| compound | symmetry | system | functional | remark | result |
|---|---|---|---|---|---|
| orthorhombic CaZrO3 | Pnma | (001) surface, 5.6 Å film | HSE03 | doubtful: it includes the strain energy of another functional's geometry | surface energy σ 1.17 J/m² |
| CrTa$_{5}$ | Cmmm, orthorhombic | (010) facet, 13.6 Å thick | BEEF-vdW | - | mean density of states in a window of roughly ±0.2 eV centred on E$_{F}$ 1.268 states/eV per atom |
| AgCl$_{3}$Mg | P$\bar{3}$1m, trigonal | - | PET-OMat-S (machine-learned potential) | - | elastic tensor component C$_{44}$ 2.65 GPa; Hill-averaged Poisson ratio 0.292 |
| Ca3ZnAl3Ge2 | P-62m | (10-10) surface, 12.1 Å film | r²SCAN+SOC | - | mean density of states in a window of roughly ±0.2 eV centred on E$_{F}$ 0.236 states/eV per atom |
| Rh$_{2}$Ti$_{2}$Y | I4/mmm, tetragonal | (100) facet, 6.3 Å thick | HSE | - | vacuum work function 3.79 eV |
| MoN$_{2}$Ti | P$\bar{3}$m1, trigonal | (10$\bar{1}$0) facet, 9.8 Å thick | LDA | - | mean density of states in a window of roughly ±0.2 eV centred on E$_{F}$ 0.444 states/eV per atom |
| Ta3VW4 | P4/mmm | (110) surface, 4.5 Å film | r²SCAN+D3(BJ)-ATM+SOC | doubtful: it includes the strain energy of another functional's geometry | surface energy σ 3.36 J/m² |
| Ba$_{3}$LaMg$_{4}$ | P4/mmm, tetragonal | (110) facet, 11.7 Å thick | r²SCAN+D3(BJ)-ATM | - | vacuum work function 2.53 eV |
| Heusler ZrNi2Ga | Fm-3m | (110) surface, 10.7 Å film | BEEF-vdW | - | mean density of states in a window of roughly ±0.2 eV centred on E$_{F}$ 0.674 states/eV per atom |
| Ag$_{4}$Al$_{3}$Sr$_{2}$Zn | P$\bar{4}$m2, tetragonal | thallium substitutional on aluminum (4-fold site), substituted fraction x = 1/12 | HISS | - | mean density of states in a window of roughly ±0.4 eV centred on E$_{F}$ 0.429 states/eV per atom |
| AuCuHf$_{2}$Zn$_{8}$ | Immm, orthorhombic | - | PET-OMAD-S (machine-learned potential) | - | polycrystalline transverse sound velocity 1.823 km s⁻¹; Θ$_{D}$ (elastic) 247.8 K |
| Au$_{4}$CuGa$_{3}$La$_{2}$ | P$\bar{4}$m2, tetragonal | - | PET-OMAD-S (machine-learned potential) | - | G$_{VRH}$ 11.90 GPa; VRH-averaged elastic modulus E 34.32 GPa; elastic tensor component C$_{11}$ 106.6 GPa; elastic tensor component C$_{12}$ 87.97 GPa; elastic tensor component C$_{13}$ 96.49 GPa; elastic tensor component C$_{33}$ 120.9 GPa |
| AuNi$_{2}$PtSc$_{4}$ | R$\bar{3}$m, rhombohedral | (10$\bar{1}$0) facet, 6.6 Å thick | SevenNet-0 (machine-learned potential) | - | surface energy σ 1.06 J/m² |
| Ca5As3 | P63/mcm | Ta substituting for Ca (14-fold site), 1 in 20 | r²SCAN | - | lattice parameter a 8.463 Å; lattice constant c 6.649 Å; average nearest-neighbor distance at the 14-coordinate dopant site 3.234 Å; relative change in volume per atom -3.078 % |
| barium indate | Ima2, orthorhombic | titanium substitutional on indium (4-fold site), substituted fraction x = 1/8 | vdW-DF2 | doubtful: it includes the strain energy of another functional's geometry | substitution energy E$_{sub}$ -5.51 eV |
| C15 ScIr2 | Fd-3m | neutral Ir vacancy, 24-atom cell, Ir-rich | SevenNet-0 (machine-learned potential) | - | E$_{f}$ 1.51 eV |
| AlNbRu$_{2}$ | Fm$\bar{3}$m, cubic | zirconium substitutional on niobium, substituted fraction x = 1/8 | GGA-PBEsol | - | substitution energy E$_{sub}$ -0.29 eV |
| Fe$_{5}$NiPt$_{4}$ | Pmmm, orthorhombic | - | HSE | - | mean density of states in a window of roughly ±0.4 eV centred on E$_{F}$ 0.418 states/eV per atom; spin polarisation near the Fermi level -53.23 %; maximum spin magnetic moment on a single atom 3.469 μB |
| AsSc$_{4}$Te$_{3}$ | Cmmm, orthorhombic | aluminum substitutional on arsenic, substituted fraction x = 1/4 | BEEF-vdW | doubtful: it includes the strain energy of another functional's geometry | substitution energy E$_{sub}$ 2.42 eV |
| Al$_{3}$Ta$_{5}$ | Fmmm, orthorhombic | tin substitutional on tantalum (14-fold site), substituted fraction x = 1/20 | GGA-PBEsol | - | mean density of states in a window of roughly ±0.4 eV centred on E$_{F}$ 0.470 states/eV per atom |
| Be$_{2}$GeP$_{4}$Sn | I$\bar{4}$, tetragonal | (100) facet, 13.2 Å thick | LDA | doubtful: the cells may differ in a second way, such as a distortion that only some of them made, so their differences needn't come from the stated change | IP 5.26 eV |
| PtS2 | R-3m | sheet, 3 layers | HSEsol | - | conduction-band effective mass 0.34 mₑ |
| AsBi$_{3}$Na$_{4}$Rb$_{8}$ | Imm2, orthorhombic | - | r²SCAN | - | hole effective mass m$_{h}$* harmonically averaged over directions 0.625 mₑ; G$_{VRH}$ 7.79 GPa; VRH-averaged elastic modulus E 19.45 GPa; highest Γ-point phonon frequency of the simulation cell 149.0 1/cm; ΔH$_{mix}$ relative to Rb$_{2}$NaBi (P63/mmc) and Rb$_{2}$NaAs (P63/mmc) 7.304 meV atom⁻¹; Hill-averaged Poisson ratio 0.248 |
| O$_{6}$SeSr$_{2}$Zn | Fm$\bar{3}$m, cubic | - | r²SCAN | - | mean atomic volume 11.6 Å³ per atom |